| Compound | Space group | Case | Functional | Remark | Result |
|---|---|---|---|---|---|
| 3C-SiC | F4̄3m | substitutional manganese on the carbon site, with the pure elements as reservoirs | rev-vdW-DF2 with HSE06 band edges | not checked against measurements | formation energy with Fermi level in mid gap 4.64 eV; most stable charge with Fermi level in mid gap 2 e |
| molybdenite (MoS₂) | P6₃/mmc | As on the Mo site (AsMo), with the pure elements as reservoirs | rev-vdW-DF2 with HSE06 band edges | not checked against measurements | formation energy with Fermi level in mid gap 4.90 eV; most stable charge with Fermi level in mid gap -1 e |
| α-SnO | P4/nmm | interstitial Na, with the pure elements as reservoirs | rev-vdW-DF2 with HSE06 band edges | an unsure finite-size correction; a lower state may be missing; not checked against measurements | formation energy with Fermi level in mid gap 1.24 eV; most stable charge with Fermi level in mid gap 1 e |
| MgO | Fm3̄m | K on the Mg site (KMg), with the pure elements as reservoirs | rev-vdW-DF2 with HSE06 band edges | not checked against measurements | formation energy with Fermi level in mid gap 5.49 eV; most stable charge with Fermi level in mid gap -1 e |
| monoclinic HfO₂ | - | Mg on the Hf site (MgHf), with the pure elements as reservoirs | rev-vdW-DF2 with HSE06 band edges | not checked against measurements | formation energy with Fermi level in mid gap 3.95 eV; most stable charge with Fermi level in mid gap -2 e |
| cubic BAs | - | Zr on the B site (ZrB), with the pure elements as reservoirs | r²SCAN with HSE06 band edges | not checked against measurements | formation energy with Fermi level in mid gap 3.67 eV; most stable charge with Fermi level in mid gap 1 e |
| ordered Hf₀.₅Zr₀.₅O₂ | Cmmm | Au on the Hf site (AuHf), with the pure elements as reservoirs | rev-vdW-DF2 with HSE06 band edges | not checked against measurements | formation energy with Fermi level in mid gap 11.08 eV; most stable charge with Fermi level in mid gap -1 e |
| cubic diamond (C) | - | Ti interstitial (Tiᵢ), with the pure elements as reservoirs | HSE06 | a lower state may be missing; not converged with the cell's size; a hybrid suits this metal reservoir poorly; not checked against measurements | formation energy with Fermi level in mid gap 16.97 eV; most stable charge with Fermi level in mid gap 0.00 e; formation energy with Fermi level at valence band top (charge +1) 15.90 eV; formation energy with Fermi level at valence band top (charge 0) 16.97 eV; formation energy with Fermi level at valence band top (charge -1) 20.96 eV |
| A-La₂O₃ | - | Ge on the La site (GeLa), with the pure elements as reservoirs | HSE06 | a hybrid suits this metal reservoir poorly; not checked against measurements | formation energy with Fermi level in mid gap 4.99 eV; most stable charge with Fermi level in mid gap 1 e; formation energy with Fermi level at valence band top (charge +1) 2.35 eV; formation energy with Fermi level at valence band top (charge -1) 9.14 eV |
| HfSiO4 | I41/amd | interstitial B, with the pure elements as reservoirs | rev-vdW-DF2 with HSE06 band edges | a lower state may be missing; an unsure finite-size correction; not checked against measurements | formation energy with Fermi level in mid gap 2.92 eV; most stable charge with Fermi level in mid gap 3 e |
| YAG (Y3Al5O12) | Ia-3d | Na on Y's site, with the pure elements as reservoirs | HSE06 | a hybrid suits this metal reservoir poorly; not checked against measurements | formation energy with Fermi level in mid gap 6.59 eV; most stable charge with Fermi level in mid gap -2 e; formation energy with Fermi level at valence band top (charge -1) 11.53 eV; formation energy with Fermi level at valence band top (charge -2) 12.89 eV |
| rutile TiO2 | P42/mnm | Sb on Ti's site, with the pure elements as reservoirs | rev-vdW-DF2 with HSE06 band edges | not checked against measurements | formation energy with Fermi level in mid gap 4.91 eV; most stable charge with Fermi level in mid gap 1 e |